Calculated properties

crystal; system; theory; remark; result
amorphous 1:3:6 indium-gallium-zinc oxide; "O atom (bonded to 1 Ga and 3 Zn; 2.74 Å from the defect) at an O vacancy (charge 0; the missing O was bonded to 1 Ga and 3 Zn; nearest metals Ga at 1.4 Å, Zn at 1.7 Å, Zn at 1.8 Å, Zn at 2.5 Å and Zn at 3.5 Å)"; LAK on r2SCAN geometries; "such values missed their lab check; a learned potential made the glass"; electric quadrupole coupling constant C_Q of the O-17 nucleus -2.88 MHz
In-Zn-O in the amorphous phase (In:Zn at. ratio 2:1); "O atom (bonded to 2 In and 2 Zn; 2.80 Å from the defect) at interstitial H (charge -1; as H on metal; nearest metals In at 1.8 Å, In at 2.0 Å, Zn at 2.9 Å, Zn at 3.1 Å and In at 3.4 Å)"; r²SCAN; "such values missed their lab check; a learned potential made the glass; usually not the lowest form at this charge"; "electric quadrupole coupling constant C_Q of the O-17 nucleus 2.61 MHz; ηQ 0.67"
amorphous 3:1:1 indium-gallium-zinc oxide; "O atom (bonded to 3 In; 2.84 Å from the defect) at an O vacancy (charge 0; the missing O was bonded to 4 In; nearest metals In at 1.9 Å, In at 2.3 Å, In at 2.6 Å, In at 2.6 Å and In at 2.8 Å)"; LAK on r2SCAN geometries; "such values missed their lab check; a learned potential made the glass; it may ionize in a larger cell"; electric quadrupole coupling constant C_Q of the O-17 nucleus 5.17 MHz
Ga-Zn-O in the amorphous phase (Ga:Zn at. ratio 1:2); O atom (bonded to 2 Ga and 2 Zn at 1.89 to 2.21 Å), defect-free, quenched sample 7; r2SCAN with semicore states; "such values missed their lab check; a learned potential made the glass"; electric quadrupole coupling constant C_Q of the O-17 nucleus -3.06 MHz
Ga-Zn-O in the amorphous phase (Ga:Zn at. ratio 2:1); "O atom (bonded to 1 Ga and 3 Zn; 3.20 Å from the defect) at interstitial H (charge +1; as a hydroxyl; nearest metals Zn at 2.4 Å, Zn at 2.5 Å, Ga at 2.6 Å, Zn at 2.7 Å and Ga at 3.0 Å)"; LAK on r2SCAN geometries; "such values missed their lab check; a learned potential made the glass; includes a lasting rearrangement of the glass; the sign means little, as η is near 1"; electric quadrupole coupling constant C_Q of the O-17 nucleus 2.59 MHz
In-Zn-O in the amorphous phase (In:Zn at. ratio 5:1); "O atom (bonded to 4 In; 3.44 Å from the defect) at interstitial H (charge +1; as a hydroxyl; nearest metals Zn at 2.5 Å, In at 2.6 Å, In at 2.7 Å, In at 2.9 Å and In at 3.1 Å)"; HSE06 on r2SCAN geometries; "such values missed their lab check; a learned potential made the glass"; electric quadrupole coupling constant C_Q of the O-17 nucleus -2.45 MHz
amorphous In-Ga oxide (In:Ga = 1:5); "O atom (bonded to 1 In and 2 Ga; 2.98 Å from the defect) at an O vacancy (charge +2; the missing O was bonded to 1 In and 2 Ga; nearest metals Ga at 2.5 Å, In at 2.7 Å, In at 3.4 Å, Ga at 3.6 Å and Ga at 3.7 Å)"; r²SCAN; "such values missed their lab check; a learned potential made the glass; includes a lasting rearrangement of the glass"; "electric quadrupole coupling constant C_Q of the O-17 nucleus 4.88 MHz; ηQ 0.34"
Ga-Zn-O in the amorphous phase (Ga:Zn at. ratio 1:1); "O atom (bonded to 2 Ga and 1 Zn; 2.53 Å from the defect) at an O vacancy holding one H (charge +1; as H on metal; the missing O was bonded to 1 Ga and 2 Zn; nearest metals Zn at 2.0 Å, Ga at 2.1 Å, Zn at 2.3 Å, Ga at 2.9 Å and Ga at 3.2 Å)"; LAK on r2SCAN geometries; "such values missed their lab check; a learned potential made the glass"; electric quadrupole coupling constant C_Q of the O-17 nucleus 5.25 MHz
In-Ga-O in the amorphous phase (In:Ga at. ratio 1:2); "O atom (bonded to 2 In and 1 Ga; 2.36 Å from the defect) at interstitial H (charge -1; as a hydroxyl; nearest metals Ga at 2.3 Å, In at 2.5 Å, In at 2.5 Å, In at 2.8 Å and Ga at 3.1 Å)"; HSE06 on r2SCAN geometries; "such values missed their lab check; a learned potential made the glass; metals trap two of the electrons, and in HSE06 such forms are almost never as stable as charge +1; includes a lasting rearrangement of the glass"; electric quadrupole coupling constant C_Q of the O-17 nucleus 5.02 MHz
Ga-Zn-O in the amorphous phase (Ga:Zn at. ratio 5:1); O atom (bonded to 3 Ga at 1.83 to 1.99 Å), defect-free, quenched sample 4; r2SCAN with semicore states; "such values missed their lab check; a learned potential made the glass"; electric quadrupole coupling constant C_Q of the O-17 nucleus 5.54 MHz
amorphous InGaZnO₄; "O atom (bonded to 1 In, 1 Ga and 1 Zn; 3.08 Å from the defect) at an O vacancy with one H 4.2 Å away (charge -1; as H on metal; the missing O was bonded to 2 In, 1 Ga and 1 Zn; the metals nearest to the vacant site are In at 1.6 Å, In at 2.0 Å, Zn at 2.2 Å, Ga at 3.3 Å and Ga at 3.4 Å)"; r²SCAN; "such values missed their lab check; a learned potential made the glass; metals trap two of the electrons, and in HSE06 such forms are almost never as stable as charge +1"; "electric quadrupole coupling constant C_Q of the O-17 nucleus 4.74 MHz; ηQ 0.35"
amorphous In-Ga-Zn oxide (In:Ga:Zn = 3:2:1); "O atom (bonded to 2 In and 1 Ga; 3.62 Å from the defect) at an O vacancy (charge 0; the missing O was bonded to 3 In; nearest metals In at 1.9 Å, In at 1.9 Å, In at 2.5 Å, In at 3.0 Å and Ga at 3.4 Å)"; LAK on r2SCAN geometries; "such values missed their lab check; a learned potential made the glass"; electric quadrupole coupling constant C_Q of the O-17 nucleus 5.13 MHz